Calculated properties

Task: estimate the GGA-PBE result for B2 CoFe (-3% [110] uniaxial strain, lateral dimensions fixed).
Answer: near-Fermi-level density of states (DOS, window half-width ≈ 0.2 eV) 0.736 states/eV per atom, mean carrier speed at the Fermi energy 3.408 10⁵ m/s, spin polarisation near the Fermi level -63.79 %, maximum atom-resolved spin moment 2.724 μB, strain energy per atom 11.94 meV atom⁻¹ and stress along the uniaxial loading direction (positive for tension) -10.97 GPa
Experiment gives unstrained CoFe (CuZn type, Pm-3m) an ordered moment of 3 μB (for Fe, ordered state).

Q: What does GGA-PBEsol give for Ag3Sn4 in Amm2?
A: The near-Fermi-level density of states (DOS, window half-width ≈ 0.2 eV) is 0.366 states/eV per atom.

Task: estimate the GGA-PBEsol result for CMo2N3Ti2 in Imm2.
Answer: near-Fermi-level density of states (DOS, window half-width ≈ 0.2 eV) 0.358 states/eV per atom

Q: What does rev-vdW-DF2 give for ordered Ti0.5Zr0.5C in P4/mmm?
A: The near-Fermi-level density of states (DOS, window half-width ≈ 0.2 eV) is 0.156 states/eV per atom, the mean carrier speed at the Fermi energy is 4.818 10⁵ m/s, the polycrystalline shear modulus in the Voigt-Reuss-Hill approximation is 169.0 GPa, the Young's modulus (Voigt–Reuss–Hill average) is 408.9 GPa, the elastic stiffness coefficient c11 is 454.1 GPa and the elastic stiffness coefficient c12 is 141.0 GPa.